tetragonal ThPt2Si2 in P4/nmm, (201) slab
functional: r²SCAN
surface energy per unit area: 1.6 J m-2

orthorhombic WGe2 in Pnma, (102) slab
functional: RPBE
surface energy per unit area: 1.4 J m-2

hexagonal SrPd2Pt3 in P6/mmm, (21-30) slab
functional: GGA-PBEsol
surface energy per unit area: 1.7 J m-2

rhombohedral DyTaC2 in R-3m, (10-14) slab
functional: r²SCAN
surface energy per unit area: 1.4 J m-2

cubic Ca6TaO8 in Fm-3m, (110) slab
functional: r²SCAN
surface energy per unit area: 0.8 J m-2

orthorhombic In3PTe3 in Pmn2_1, (010) slab
functional: r²SCAN
surface energy per unit area: 0.4 J m-2

SrCu2Ga in R-3m, (10-14) surface
functional: r²SCAN
surface energy per unit area: 0.9 J m-2

V-phase Ti4Ni4Si7, (211) slab, treated as non-magnetic
functional: r²SCAN
surface energy per unit area: 2.0 J m-2